Crystal & Symmetry & Case & Functional & Remark & Result \\
\hline
adsorbate-free monoclinic HfO$_2$($\bar{1}$11) surface & - & ordered monolayer of the carboxylic acid C12H22O2 (R-COOH → RCOO* + H*, R = undec-10-enyl, H* on a surface anion) & optB88-vdW on rev-vdW-DF2 geometries & not checked against measurements; a small difference, which magnifies errors & reaction energy per added molecule (on going from 2.29 to 4.58 per nm², negative if favourable) -2.9 eV \\
the gas-phase reaction RhHI2 → RhI + HI & - & - & CCSD(T)//PBE0-D3(BJ) & not checked against measurements; a ground state's spin is unsure; spin-orbit coupling is treated only roughly & reaction enthalpy at 298 K 176.6 kJ/mol \\
m-ZrO$_2$ & - & H$_\text{i}$–F$_\text{i}$, most favourable atomic arrangement for each defect charge & r²SCAN & the pair may not be bound; not checked against measurements & relaxation volume (charge -2, Fermi level at the valence band top) 7.4 Å³; relaxation volume (charge -2, Fermi level at the conduction band bottom) 7.1 Å³; slope of the formation energy with tensile biaxial strain in the (001) plane (charge -2, Fermi level at the valence band top) -72 meV/%; slope of the formation energy with tensile strain under uniaxial stress along [100] (charge -2, Fermi level at the valence band top) -86 meV/% \\
interstitial Mo in a-C:H (36 at.% H) & - & defect charge +1, E$_F$ at mid-gap, mean over cells (lowest-energy site in each) & PBEsol on r²SCAN geometries & not checked against measurements; the glass is a bond-switching model & solution energy (against bulk Mo) 3.11 eV; solution energy (against a free Mo atom) -4.01 eV \\
amorphous HfO$_2$ capacitor with Ti$_3$AlC(001) electrodes & - & model's only O atom bonded to two Ti, one Al and one Hf in the amorphous HfO2 in a stack & PBEsol on r²SCAN geometries & atoms' shifts narrowly missed their lab check; one small model of the interface; the stack's own moments are left out; the shift's zero is unsure by a few tenths of an eV & initial-state O 1s binding-energy shift (relative to the mean line 3 to 5.5 Å from the metal in the amorphous HfO2) -0.02 eV \\
clean RuAl(110) slab & - & Si atom (in C2H7NSi; bonded to H and N, and to 2 Ru and Al of the surface) of reacted SiH3(NMe2) (split into C2H7NSi (on Al and Ru) and 2 × H (on Ru)), θ = 1.00 nm⁻² & PBEsol ΔSCF on r²SCAN+rVV10 geometries & not checked against measurements; other products may be lower & core-level Si 2p3/2 binding-energy shift (relative to Si bonded to 3 H and N in gaseous SiH3(NMe2), after adding the adsorbate-free surface's work function) -2.52 eV \\
O vacancy with added H and F near the interface of amorphous Al2O3 on bixbyite In2O3(001) & - & a-Al$_2$O$_3$ side of interface 1, d = 0.1 Å & r²SCAN & one site in one model; a nearby site is lower; a lower state of another sort isn't counted; a lower structure may be missing; not checked against measurements & passivation reaction energy (negative if exothermic) exchanging atoms with H2 molecules and F2 molecules (Fermi level at mid-gap of bixbyite In2O3) -5.13 eV; passivation reaction energy (negative if exothermic) from HF (Fermi level at mid-gap of bixbyite In2O3) -2.31 eV \\
gas-phase dissociative electron attachment e⁻ + AuCl(PMe3) → AuCl⁻ + PMe3 & - & - & r²SCAN-D4//ωB97X-D3(BJ) & not checked against measurements & thermochemical threshold energy at 0 K 1.07 eV \\
the gas-phase oxidative addition Rh(C2H4)Cp + HCl → RhH(C2H4)CpCl & - & - & CCSD(T)//ωB97X-D3(BJ) & the same calculation in ωB97M-V missed its lab check on transition metals' reaction enthalpies & reaction enthalpy at 298 K -134.1 kJ/mol \\
gaseous InMe(OSiH3) & - & name: methyl(siloxo)indium & binary-encounter-Bethe (BEB) theory on Hartree-Fock orbitals with an ωB97M-V threshold & not checked against measurements & electron-impact ionization rate coefficient (Maxwellian electrons, kT = 2 eV) 4.5e-16 m³/s; electron-impact ionization rate coefficient (Maxwellian electrons, kT = 3 eV) 3e-15 m³/s; electron-impact ionization rate coefficient (Maxwellian electrons, kT = 5 eV) 1.8e-14 m³/s; electron-impact ionization rate coefficient (Maxwellian electrons, kT = 10 eV) 8.7e-14 m³/s \\
dissociative electron ionisation of an isolated TaCl$_4$(OCH$_2$CF$_3$) molecule into TaCl$_3$(OCH$_2$CF$_3$)⁺, atomic chlorine and 2 outgoing electrons & - & - & PBE0-D3(BJ)//ωB97X-D3(BJ) & not checked against measurements & thermochemical threshold energy at 0 K 10.53 eV \\
CH$_3$* adlayer on Si–Ti-terminated C54-TiSi$_2$(131) (cell axes a < b < c) & - & supercell area of 1.11 nm² & rev-vdW-DF2 & - & work function (7.2 per nm²) 3.72 eV; mean Bader charge per adsorbate (7.2 per nm²) -0.64 e; work function (8.1 per nm²) 4.02 eV; mean Bader charge per adsorbate (8.1 per nm²) -0.61 e; work function (9.0 per nm²) 4.00 eV; mean Bader charge per adsorbate (9.0 per nm²) -0.61 e \\
isolated neutral Cu–As diatomic system & - & best candidate found for the electronic ground state & scalar-relativistic r²SCAN & - & highest occupied orbital energy (1.2 Å apart) -5.51 eV; highest occupied orbital energy (1.3 Å apart) -5.70 eV; highest occupied orbital energy (1.4 Å apart) -5.84 eV; highest occupied orbital energy (1.5 Å apart) -5.74 eV; highest occupied orbital energy (1.6 Å apart) -5.63 eV; highest occupied orbital energy (1.8 Å apart) -5.50 eV \\
the reaction Al(CH3)Cl2* → AlCl2* + CH3* on Ni(111) & - & - & harmonic transition-state theory on r²SCAN+rVV10//rev-vdW-DF2 & the same calculation in rev-vdW-DF2 missed its lab check on barriers; no saddle, as the path falls straight to the products & log10 of the backward rate constant in s⁻¹ (300 °C, per site at unit coverages) 10.4; log10 of the reaction probability per collision from the gas (300 °C) 0.0 \\
corundum (Al$_2$O$_3$) & - & Al$_\text{i}$, charge +2, spin 1/2, about C3 symmetry, nucleus: Al with 6 O at 1.91 to 1.99 Å and 1 Al at 2.25 Å, part of the defect, 2.25 Å from the atom with the most spin & r²SCAN on HSE06 geometries & this charge is never the stable one; the isotropic part lacks core polarization & isotropic ²⁷Al hyperfine coupling a 579 MHz; axial ²⁷Al hyperfine coupling b (A∥ = a + 2b) 28.9 MHz \\
the aqueous cleavage of the Sc-N bond of Sc(OH)2(H2O)-NHSc(OH)2(H2O) (a cluster model of ScN) by HF2⁻ & - & 3 further explicit waters, etchant at 1 mol/L, a path on which the metal first binds the new group & ωB97M-V/C-PCM//B3LYP-D4 & this method missed its lab check; includes the metal's uptake of water; the metal may hold too few waters; forms with a further bridge, which can be much lower, were left out & Gibbs energy of the product complex relative to the separated reactants (25 °C) -170.5 kJ/mol \\
metathesis reaction TaCl$_5$ + AlH$_3$ → TaHCl$_4$ + AlH$_2$Cl in the gas phase & - & - & ωB97X-D3(BJ) & - & Ta-Cl distance (reacting bond in the first reactant) 2.27 Å; Ta-Cl Mayer bond order (reacting bond in the first reactant) 1.22; Hirshfeld charge on the Ta in the first reactant 0.61 e; Al-H distance (reacting bond in the second reactant) 1.59 Å; Al-H Mayer bond order (reacting bond in the second reactant) 0.95; Hirshfeld charge on the Al in the second reactant 0.49 e \\
aqueous equilibrium [MoO3(OH)]⁻ + C3H6O3 ⇌ [MoO2(C3H4O3)(OH)(H2O)]⁻ & - & ligand, in any protonation state: L-lactate & ωB97M-V/SMD//B3LYP-D4 with no outer waters & not checked against measurements, and ωB97M-V/SMD's mean absolute error on binding constants is 8.1 log units & log10 of the equilibrium constant at 25 °C 1.7; standard Gibbs energy of reaction at 25 °C -9.6 kJ/mol \\
low-density amorphous InGaZnO$_4$ (5.53 g/cm³) & - & Zn atom (bonded to 4 O; 3.95 Å from the defect) at an O vacancy holding one H (charge -1; as H on metal; the missing O was bonded to 2 In and 1 Zn; nearest metals In at 2.0 Å, In at 2.1 Å, Zn at 2.7 Å, Zn at 3.5 Å and In at 3.6 Å) & r²SCAN & not checked against measurements; a learned potential made the glass; it may ionize in a larger cell; metals trap two of the electrons, and in HSE06 such forms are almost never as stable as charge +1; without the cell's charged background, about 0.2 eV higher per unit of positive charge; with the core hole its sign may differ & initial-state Zn 1s binding-energy shift (relative to its element's mean in the defect-free film) 0.10 eV; initial-state Zn 1s binding-energy shift (relative to the same atom without the defect) -0.08 eV \\
cleavage of the Si–Br bond in SiH$_2$(SiH$_3$)–Br (a cluster model of halogen-etched silicon) by HF in aqueous solution & - & plus 3 explicit H2O, etchant conc. 1 M, proceeding associatively & ωB97M-V/C-PCM//B3LYP-D4 & this method missed its lab check; no saddle was found, so a constrained structure stands in for it & Gibbs energy of the second transition state relative to the separated reactants (Si-Br breaks, 25 °C) 26.9 kJ/mol \\
amorphous oxide with a metal composition of In:Ga:Zn = 2:2:1 & - & Ga atom (neighbours O at 1.80, 1.82, 1.85 and 1.93 Å; nearest metal In at 2.97 Å), melt-quench model no. 1, without defects & LAK ΔSCF on r²SCAN geometries & not checked against measurements; a learned potential made the glass & core-level Ga 2p binding-energy shift (relative to its element's mean in the defect-free film) -0.02 eV \\
reaction Ru(Me-amd)2(CO)2* → Ru(Me-amd)(CO)2* + Me-amd* on Ru(10-15) & - & Me-amd: N,N'-dimethylacetamidinate & rev-vdW-DF2 & - & Ru-N distance in the transition state (breaking bond) 2.56 Å; magnitude of the transition state's imaginary frequency (rigid slab) 31 cm-1; net Bader charge on the adsorbate in the transition state -1.00 e; zero-point correction to the forward barrier -0.01 eV \\
L12 Pd3Sn & Pm-3m & r2SCAN structure & r²SCAN + Boltzmann transport with a constant relaxation time & this method missed its lab check on Hall coefficients for a constant mean free path & ordinary weak-field Hall coefficient at 295 K (negative if electron-like) 39.1 ×10⁻¹⁰ m³/C \\
HfZrO4 & Pc & interstitial O next to interstitial O, polar orthorhombic phase, Hf and Zr in alternate (001) planes, charge +1, spin 1/2, about C1 symmetry, nucleus: Zr with 7 O at 2.04 to 2.25 Å, 2.18 Å from the atom with the most spin & r²SCAN on HSE06 geometries & this charge is never the stable one; the isotropic part is numerically unsure by about 3 MHz; the isotropic part lacks core polarization; in a test radical the isotropic part was over 25% off the all-electron value & isotropic ⁹¹Zr hyperfine coupling a 2.40 MHz \\
pre-reaction complex of the gas-phase reaction Al(CH$_3$)$_3$ + SiH$_3$OH → Al(OSiH$_3$)(CH$_3$)$_2$ + CH$_4$ & - & singlet; second reactant: a molecular model of a lone silanol, in its smallest model; surface modeled: silica & PW6B95-D3(BJ)//ωB97X-D3(BJ) & not checked against measurements & enthalpy at 298 K relative to the separated reactants -65.3 kJ/mol \\
Si-O bond breaking by H$_2$PO$_4$⁻(aq) in SiO$_2$ modeled as a SiF$_3$-OSi(OH)$_3$ cluster & - & plus 3 explicit H2O, etchant conc. 1 M, proceeding associatively & LC-ωPBE-D3(BJ)/SMD//B3LYP-D4 & this method missed its lab check; in ωB97M-V/SMD it lies below a neighboring minimum, so is no barrier from that side & Gibbs energy of the third transition state relative to the separated reactants (H transfer, 25 °C) -19.1 kJ/mol \\
(111) surface of iridium with 25% of its fcc hollows occupied by oxygen in a 2×2 superstructure & - & C atom (in C4H10Al; bonded to 2 H, C and Al, and to Ir of the surface) of reacted AlEt3 (split into C4H10Al (on Ir and O) and C2H5 (on O)), θ = 0.98 nm⁻² & RPBE ΔSCF on r²SCAN+rVV10 geometries & its lab check passed, but had no case like this; other products may be lower & core-level C 1s binding energy (from the Fermi level, calibrated to one measured line) 283.83 eV \\
clean copper (111) surface & - & reaction [C6H6N]* + CoCp2 → C5H5* + [C6H6N]Co(C5H5) (CoCp2 = bis(cyclopentadienyl)cobalt) at a full inhibitor layer of aniline (bound by aniline → C6H6N* + ½ H2; 5.4 per nm²), lateral cell area 1.48 nm², under 10 Pa of gas & transition-state theory on r²SCAN+rVV10 & not checked against measurements; a surface atom is drawn up, over an unknown barrier; an inhibitor lifts off the surface, over an unknown barrier; from a constrained structure, not a true saddle; with estimated vibrations & Arrhenius activation energy of the reaction from the adsorbed state (250 °C) 2.89 eV; log10 of the prefactor of the reaction from the adsorbed state in s⁻¹ (250 °C) 11.2; log10 of the rate constant of the reaction from the adsorbed state in s⁻¹ (250 °C) -16.6; log10 of the reaction probability per collision (250 °C) -28.6 \\
zinc-blende AlP & F-43m & Co on Al's site & HSE06 & less sure for a partly filled d or f shell; a charge may not be stable; this method missed its lab check & transition level above valence band (+1/0) 0.05 eV; transition level below conduction band (+1/0) 2.23 eV \\
monoclinic (P21/c) Hf0.5Zr0.5O2 with Co on 6.25% of the cation sites and compensating vacancies on 3.12% of the O sites & - & stress-free, one quasi-random Hf15Zr15Co2O62 cell & r²SCAN+rVV10 & - & monoclinic angle 99.6 degrees; volume per cation site 34.56 Å³; net spin moment of the cell (from a start with parallel spins) 6 μB \\
a-SiO$_2$ slab with 4.1 surface OH per nm² & - & reaction [C2F3O2]* + Ru(tmm)(CO)3 → [C2F3O2]Ru(tmm)(CO)2* + CO (Ru(tmm)(CO)3 = tricarbonyl(trimethylenemethane)ruthenium) at a full inhibitor layer of CF3COOH (bound by CF3COOH + OH* → C2O2F3* + H2O; 3.4 per nm²), less one molecule per cell,, surface cell area 1.45 nm² & r²SCAN+rVV10 & not checked against measurements; one patch of a glass that a learned potential made; the slab has a lower form & reaction energy (from the separated reactants to the adsorbed products) 1.07 eV; reaction energy (from the separated reactants to the separated products) 1.25 eV \\
*SiCl$_4$ → *SiCl$_3$ + *Cl over W(110) & - & - & r²SCAN+rVV10//rev-vdW-DF2 & not checked against measurements & reaction energy (each species adsorbed separately) -2.82 eV \\